First-principles data

1. ZnBi2PbO6 in R3: PBEsol formation energy -1.20 eV per atom